Calculated properties

Within DFT (r2SCAN), LiScP2O7 [P2_1, #4] is found to have a Li RMS displacement per axis at 298 K of 0.126 Å, a Sc RMS displacement per axis at 298 K of 0.076 Å, a P RMS displacement per axis at 298 K of 0.075 Å and an O RMS displacement per axis at 298 K of 0.100 Å. Nb3Cr3C [Fd-3m] was studied in DFT (r2SCAN), where its phonon band centre equals 272 1/cm, its Debye temperature θ_D from the average phonon frequency equals 522 K, its largest frequency gap in the phonon band structure equals 242 1/cm, its zero-point energy equals 50.6 meV/atom and its specific heat at constant volume at 298 K equals 0.333 J/g·K. Within r2SCAN with spin–orbit coupling, BaAg2TiS4 [I222, #23] (remark: The undoped crystal's own electrons and holes change the coefficient by 10 μV/K or more up to 10¹⁸ per cm³ at 600 K and up to 10¹⁹ at 900 K, and the second set's often at heavier doping and lower temperature too. Those values hang on the gap, and on giving electrons and holes the same relaxation time. r2SCAN usually makes a gap too narrow. HSE06 gives these bands a gap of 1.25 eV) is found to have a thermopower S (undoped, c direction, 300 K) of 318 uV/K, a thermopower S (undoped, c direction, 600 K) of 251 uV/K and a thermopower S (undoped, c direction, 900 K) of 219 uV/K. CsNdZnTe3 [Cmcm, #63] (at T = 300 K) was studied in r2SCAN+rVV10, where its cutoff frequency for 50% of the phonon heat transport equals 31 1/cm and its cutoff frequency for 90% of the phonon heat transport equals 86 1/cm. Ag3BiCd2O6 [C2/m, #12] was studied in r2SCAN with spin–orbit coupling (remark: The undoped crystal's own electrons and holes change the coefficient by 10 μV/K or more up to 10²¹ per cm³ at 300 K, up to 10²¹ at 600 K and up to 10²¹ at 900 K, and the second set's often at heavier doping and lower temperature too. Those values, of which some even have their sign reversed, hang on the overlap, and on giving electrons and holes the same relaxation time. r2SCAN can close a real gap. HSE06 gives these bands a gap of 0.76 eV), where its electrical conductivity per relaxation time σ/τ of the undoped material at 300 K equals 4.5 ×10¹⁸ per Ω m s, its electrical conductivity per relaxation time σ/τ of the undoped material at 600 K equals 8.6 ×10¹⁸ per Ω m s and its electrical conductivity per relaxation time σ/τ of the undoped material at 900 K equals 13 ×10¹⁸ per Ω m s. Within r2SCAN+rVV10, HgCd4S5 [R3m] (at 300 K) is found to have an upper cut-off frequency enclosing 50% of the integrated spectral thermal conductivity κ(ω) for 100 nm grains of 55 1/cm and an upper cut-off frequency enclosing 90% of the integrated spectral thermal conductivity κ(ω) for 100 nm grains of 121 1/cm. Within r2SCAN+U and HSE06, Mn2FeGaO6 [P1, #1] (remark: signs depend on the cell's orientation) is found to have a piezoelectric matrix element e11 (stress-charge form) of 0.02 C m⁻², a piezoelectric matrix element e12 (stress-charge form) of -0.04 C m⁻², a piezoelectric matrix element e13 (stress-charge form) of 0.01 C m⁻², a piezoelectric matrix element e14 (stress-charge form) of -0.04 C m⁻², a piezoelectric matrix element e15 (stress-charge form) of -0.72 C m⁻² and a piezoelectric matrix element e16 (stress-charge form) of 0.30 C m⁻². Within r2SCAN+rVV10 and r2SCAN, Ba2ScGaS5 [Cmc21] is found to have a main Raman peak position of 378 1/cm, a percentage contribution of the strongest mode to the total integrated Raman intensity of 10, a Raman scattering efficiency S of the strongest mode of 150 ×10⁻⁹ per cm per sr, a spectrally integrated Raman efficiency (all bands) of 1500 ×10⁻⁹ per cm per sr and an average high-frequency dielectric constant ε_∞ of 5.36. Within r2SCAN with spin–orbit coupling, free carriers (electrons) in PrPt3B [P4mm, #99] (remark: The undoped crystal's own electrons and holes change the coefficient by 10 μV/K or more up to 10²⁰ per cm³ at 300 K, up to 10²¹ at 600 K and up to 10²¹ at 900 K, and the second set's often at heavier doping and lower temperature too. Those values hang on the overlap, and on giving electrons and holes the same relaxation time. r2SCAN can close a real gap. In the DFT code and without spin-orbit coupling, HSE06 gives these bands no gap) is found to have a thermopower at 900 K for a doping level of 1e+18 cm⁻³ of -4 uV/K, a thermopower at 900 K for a doping level of 1e+19 cm⁻³ of -4 uV/K, a thermopower at 900 K for a doping level of 1e+20 cm⁻³ of -5 uV/K and a thermopower at 900 K for a doping level of 1e+21 cm⁻³ of -8 uV/K. Within r2SCAN+rVV10, Tl3PS4 [Pnma] (at 300 K) is found to have a κ_L along a in a single 100 nm grain of 0.28 W m-1 K-1, a κ_L along b in a single 100 nm grain of 0.28 W m-1 K-1 and an intragranular κ_lat along the c axis (grain size 100 nm) of 0.26 W m-1 K-1. Within DFT (r2SCAN), Sr3In(BO3)3 [R-3, #148] is found to have a frequency of the most intense IR-active phonon of 1200 1/cm, a band strength A of the most intense IR absorption of 3574 km/mol, a sum of infrared (IR) band intensities of 11367 km/mol and a maximum polar-mode LO frequency ω_LO of 1356 1/cm. Within r2SCAN+U+rVV10, NiS2O6F2 [P-3, #147] is found to have a Ni RMS displacement per axis at 0 K of 0.044 Å, a S RMS displacement per axis at 0 K of 0.044 Å, an O RMS displacement per axis at 0 K of 0.063 Å and a F RMS displacement per axis at 0 K of 0.068 Å.